Simulation summary

FeB-type LaSi (space group Pnma), (001) surface, 9.0 Å film by DFT-r2SCAN => work function 3.23 eV
Nb₂CuAl₃ (space group #166), Si-for-Al substitution, 1 in 12 by r2SCAN+SOC (remark: doubtful) => substitution energy 0.11 eV
WMo₂CrN₄ (space group #187), (11-20) slab, 4.2 Å film by HSE03+SOC (remark: doubtful: it includes the strain energy of another functional's geometry) => surface energy 2.54 J/m2
Pt, slab cut parallel to the (111) plane, about 9 Å thick, with Pd for the outermost Pt by DFT-HSE06 => density of states within about 0.2 eV of the Fermi level 1.369 states/eV per atom
CaPdSeO₆ (space group #149), (11-20) slab, 5.0 Å film by HISS => theoretical smallest direct gap 3.191 eV
SrReF₆ (space group #225), (001) slab, 13.0 Å film by DFT-r2SCAN => surface energy 0.30 J/m2
Pu (space group #70), (010) slab, 9.7 Å film by MS-B86bl => work function 2.91 eV
Sc₃As₂S (space group #71), (010) slab, 5.3 Å film by DFT-r2SCAN (remark: doubtful) => work function 3.49 eV